Computed values

Ni3Ga7 (Im-3m), Fe substituting for Ni, 1 in 12 by PBEsol -> substitutional energy 1.1 eV
Cd5Sn3S8 (Pmm2, no. 25) by PET-OMat-S (machine-learned potential) -> G_H 21.04 GPa, E_VRH 56.53 GPa, highest Gamma-point phonon wavenumber of the calculated cell 234.3 cm-1, ν_H 0.344, longitudinal sound velocity v_l (polycrystalline) 4.030 km s⁻¹, v_t (polycrystal) 1.967 km s⁻¹
(010) MgCd2STe2 surface (Imm2, no. 44), slab thickness = 6.6 Å by TM (remark: doubtful: it includes the strain energy of another functional's geometry) -> surface energy 0.4 J/m²
(11-20) Ba2PtAl2 surface (R-3m, no. 166), slab thickness = 8.6 Å by PBEsol -> vacuum work function 2.6 eV
BaAu3Si (I4mm, no. 107) by vdW-DF-C09 -> density of electronic states g(E) within roughly 0.4 eV on either side of the Fermi level 0.411 states/eV per atom
KSeO4 (P-1, no. 2) by mBJ (remark: doubtful) -> electron effective mass 4.20 m_e
InGaSb2 (I-42d), (110) surface, 8.9 Å film by PET-MAD-S 1.6+D3(BJ) (machine-learned potential) -> surface energy 0.6 J/m²
(100) Nb3MoCN2 surface (Immm, no. 71), slab thickness = 8.7 Å by HSE06 (remark: doubtful: it includes the strain energy of another functional's geometry) -> surface energy 1.8 J/m²